First-principles data

[PET-MAD-S 1.6 (machine-learned potential)] In6P3As2Sb (space group P3m1, #156): K_0 = 58 GPa
[HSE06] PbO2 (space group I4/m), -4.5% uniaxial strain along [110], other dimensions held: average nearest-neighbour interatomic distance = 2.127 Å, min. Pb–1NN distance = 2.104 Å, d_max from Pb to its first coordination shell = 2.186 Å
[r2SCAN0+SOC] Cd4S2SeTe (space group R3m, #160): calculated E_g = 1.35 eV
[PBEsol] Zr3Co4Ge4 (space group Immm, #71), -0.8% biaxial strain in the (001) plane: average DOS within approximately ±0.4 eV of the Fermi level = 0.723 states/eV per atom, strain energy per atom = 2.048 meV per atom, mean in-plane stress σ_∥ (positive = tensile) = -2.955 GPa
[r2SCAN] Ca4AsSeSCl (space group I-4m2, #119): max. Γ phonon freq. (computed cell) = 229.1 cm-1, formation energy referenced to the I4/mmm phases of Ca4AsS2Cl and Ca4AsSe2Cl = 1.486 meV per atom
[r2SCAN] Sc2Zr2CoNiZn2 (space group I4mm, #107), at 4 GPa: calculated E_g = 0.00 eV
[PBEsol] KNO2 (space group C2): lattice constant a = 7.069 Å, unit-cell parameter b = 4.692 Å, lattice parameter c = 4.587 Å, D_calc = 1.944 g/cc, average nearest-neighbour interatomic distance = 1.633 Å, β (conventional cell) = 107.2 deg; vs experiment: KNO2 (phase not stated): density 1915 kg/m³ (298 K)
[HISS] Al3NPSb (space group P3m1) (remark: doubtful): average DOS within approximately ±0.2 eV of the Fermi level = 0.206 states/eV per atom